Computed values

Within r2SCAN0, the F(O) defect in orthorhombic BaP2O4H4 (space group Ccce, #68) (1 out of 16) is found to have a calculated gap between filled and empty levels of 4.123 eV, a net spin moment of the cell of 1 μB and a largest spin moment on one atom of 0.156 μB.
Within HSE, the In(As)^0 defect (site 6 of 7) in triclinic In5Al2As7 (space group P1, #1) (28-site supercell) is found to have a calculated gap between filled and empty levels of 0.000 eV and a largest spin moment on one atom of 0.000 μB.